First-principles data

* RbNa2Cu3As2 (R-3m): r²SCAN shifted to the HSE06 gap ordinary refractive index at 589 nm 4.77, refractive index along the c axis at 589 nm 3.24
* CeNaCl4 (P-1): r²SCAN+U shifted to the HSE06 gap index of refraction at 589 nm along a principal axis tilted 39° from b 1.67, index of refraction at 589 nm along a principal axis tilted 52° from b 1.68, n (λ = 589 nm, E at 39° to c) 1.69
* Zr4CaO9 (C2/m): r²SCAN shifted to the HSE06 gap n (λ = 589 nm, E at 31° to c) 2.05, refractive index at 589 nm in a direction 29° from the a axis 2.11, refractive index nb at 589 nm 2.13
* NaPbBr2Cl (Cmcm): r²SCAN+rVV10 shifted to the HSE06 gap refractive index at 589 nm for light polarized along a 2.15, refractive index nb at 589 nm 2.07, refractive index along the c axis at 589 nm 2.20